DFT results

Formula; Symmetry; System; Theory; Remark; Result; lab value
(0 0 1)-oriented CsCo2P2 surface; I4/mmm, No. 139; another cut, no spin; PBE; -; γ_surf 0.60 J/m^2; -
Ca(OH)2; Pnma, No. 62; -; r²SCAN; -; "mass per unit volume 2.49 g cm⁻³; energy relative to competing phases 14 meV/atom; E_coh per atom 4.49 eV per atom"; "Ca(OH)2 (P-3m1): cohesive energy = 2097.9 kJ/mol (298 K, enthalpy of atomisation at 298.15 K); Ca(OH)2 (portlandite, P-3m1): density = 2.3 g/cm³"
MgAl2S4; P21/m, No. 11; -; r²SCAN; -; "mass per unit volume 2.33 g cm⁻³; E_coh per atom 4.30 eV per atom"; -
Ca4B6O13; I-43m, No. 217; -; r²SCAN; -; "mass per unit volume 2.92 g cm⁻³; energy relative to competing phases 101 meV/atom; E_coh per atom 6.47 eV per atom"; -
La2Ni2As; Cmcm, No. 63; -; r2SCAN+rVV10; -; E_f -0.74 eV per atom; -
CsFe(CN)3; Fm-3m; -; r2SCAN+rVV10; -; V/N 15.3 Å³/atom; -
AgCuHgI4; I-4; -; r²SCAN; -; "mass per unit volume 5.75 g cm⁻³; energy relative to competing phases 2 meV/atom; E_coh per atom 2.05 eV per atom"; -
YAgS2; I41md; -; HSE06; -; calculated bandgap 1.89 eV; -
Pt6In2Ga2B; R-3m, No. 166; -; r²SCAN; -; E_f -0.47 eV per atom; -
Ti on nitride planes Al·Al·Al·Al·Al·Al·Al·Al·Al·Al·Ga on GaN at −2.2% strain, In in channel plane 2; -; -; LDA; planes in order from the GaN; "sheet electron density 33.4 10¹²/cm²; mean barrier height ⟨ΦB⟩ 1.81 eV; min. buckling of a nitride atomic layer 0.57 angstrom; depth of the 2DEG in the channel 3.43 angstrom; subband energy separation 1.11 eV"; -
TiC-gated AlN/GaN heterojunction at −2.4% strain with ten AlN monolayers and In in atomic layer 2 of the channel; -; -; LDA; planes in order from the GaN; "sheet electron density 6.69 10¹²/cm²; mean barrier height ⟨ΦB⟩ 2.52 eV; min. buckling of a nitride atomic layer 0.59 angstrom; depth of the 2DEG in the channel 3.53 angstrom; subband energy separation 1.06 eV"; -
MgPdCl4; P-1, No. 2; -; r²SCAN; -; V/N 22.2 Å³/atom; -
SiGe:Ga (25% Ge, N_Ga = 10^19.5 cm⁻³, T_growth = 900 °C); -; -; HSE (25% exact exchange in Si, 33% in Ge) defect energies with mass action; an upper limit; common logarithm of the compensating charge per cubic centimetre 12; -
LiEuPt2P2; P-3m1, No. 164; -; r²SCAN; -; net spin moment 0.00 μB/atom; -
Cu2HfBr6; C2/m, No. 12; -; rev-vdW-DF2; -; "mass per unit volume 5.23 g cm⁻³; energy relative to competing phases 8 meV/atom"; -
CsYHgSe3; Cmcm, No. 63; -; r2SCAN+rVV10; -; net spin moment 0.00 μB/atom; -